α-cristobalite SiO2(101) surface with 4.9 single silanol groups per nm², O atom (in H3O2Si; bonded to H and O; accepting an H bond from O, donating an H bond to O) of the adsorbed product of the step O-SiH3* + H2O2 → O-SiH2(OOH)* + H2 (earlier: SiH3(NiPr2) binds at O-H and loses NiPr2 as HNiPr2), adsorption density 0.61 nm⁻² by r2SCAN ΔSCF on r2SCAN+rVV10 geometries (remark: not checked against measurements; the product may have lower forms) → initial-state contribution to the O 1s XPS shift relative to O bonded to H and O in the isolated H2O2 molecule 0.43 eV
hydroxyl-covered hexagonal La2O3(0001) bearing 10.0 OH groups per square nanometer, surface O atom (bonded to H and 3 La; 0.2 Å below the adsorbate-free surface's top heavy atom) beside reacted SiHCl3 (split into Cl2HSi (on O) and Cl (on La)), adsorption density 0.83 nm⁻² by r2SCAN ΔSCF on r2SCAN+rVV10 geometries (remark: its lab check passed, but had no case like this; one of several forms of this termination; the surface is metastable, as it has a lower form; the substrate's O line converged slowly; other products may be lower) → initial-state contribution to the O 1s core-level shift relative to the substrate peak 0.62 eV